Computed values

Crystal & Symmetry & System & Theory & Mean density of states in a window of roughly ±0.4 eV centred on E_F [states/eV per atom] \\
\hline
Zr2Hf3C2N3 & I4mm, #107 & neutral nitrogen vacancy (V_N) (site 3 of 3), 50 atoms per supercell & r2SCAN+SOC & 0.254 \\